DFT results

Crystal & Method & Remark & Result \\
\hline
single W adatom on a coherently strained Cu bilayer on a substrate of Ru(0001) & RPBE & not checked against measurements; the adatom is metastable, as it's lower once it enters or rearranges the surface; it's partly embedded in the top layer; functionals disagree on its spin; the added element's arrangement is assumed & minimum activation energy for surface diffusion by hopping 0.130 eV; exchange diffusion barrier with a surface atom 0.238 eV \\
a single Ti adatom on bare β-Mo2N(001) & rev-vdW-DF2 & the same calculation in r2SCAN+rVV10 missed its lab check on barriers & minimum activation energy for surface diffusion by hopping 0.533 eV \\
a single W adatom on two layers of pseudomorphic Cu on Rh(111) & r²SCAN+rVV10 & not checked against measurements; the adatom is metastable, as it's lower once it enters or rearranges the surface; it's partly embedded in the top layer; the program warned about an electronic state; functionals disagree on its spin; the slab's magnetism may be an artefact; the added element's arrangement is assumed & minimum activation energy for surface diffusion by hopping 0.193 eV; exchange diffusion barrier with a surface atom 0.245 eV \\
single Na atom adsorbed on Ag(111) & r²SCAN+rVV10 & this method missed its lab check on barriers & minimum activation energy for surface diffusion by hopping 0.012 eV \\
single bismuth adatom on a bare GaAs(110) surface & HSE06//r²SCAN+rVV10 & the same calculation in r2SCAN+rVV10 missed its lab check on barriers & minimum activation energy for surface diffusion by hopping 0.358 eV; ΔE_hop, second easiest direction 1.170 eV \\
a single Bi adatom on Re(0001) & GGA-PBEsol & the same calculation in r2SCAN+rVV10 missed its lab check on barriers & minimum activation energy for surface diffusion by hopping 0.105 eV \\
single Cu adatom on a coherently strained Ru bilayer on a substrate of Pt(111) & r²SCAN+rVV10 & not checked against measurements; the added element's arrangement is assumed & minimum activation energy for surface diffusion by hopping 0.130 eV \\
a single Os adatom on bare RuAl(110) & RPBE & the same calculation in r2SCAN+rVV10 missed its lab check on barriers & minimum activation energy for surface diffusion by hopping 0.981 eV \\
single Co adatom on a coherently strained Ru bilayer on a substrate of Cu(111) & GGA-PBEsol & not checked against measurements; the adatom is partly embedded, or the surface buckles under it; probably depends on the cell's size; the added element's arrangement is assumed & minimum activation energy for surface diffusion by hopping 0.850 eV; exchange diffusion barrier with a surface atom 1.391 eV \\
N_1 on monolayer MoTe2 & HSE06//r²SCAN+rVV10 & the same calculation in r2SCAN+rVV10 missed its lab check on barriers; the adatom is metastable, as it's lower once it enters or rearranges the surface; it may sink or react before it hops; the saddle lies beneath the surface & minimum activation energy for surface diffusion by hopping 1.807 eV \\
single tin adatom on a bare MgO(100) surface & rev-vdW-DF2 & the same calculation in r2SCAN+rVV10 missed its lab check on barriers; assumes that the spin changes freely along the path & minimum activation energy for surface diffusion by hopping 0.579 eV \\
single Co adatom on monolayer h-BN under 1.5% of biaxial tension & HSE06//r²SCAN+rVV10 & the same calculation in r2SCAN+rVV10 missed its lab check on barriers & minimum activation energy for surface diffusion by hopping 0.027 eV \\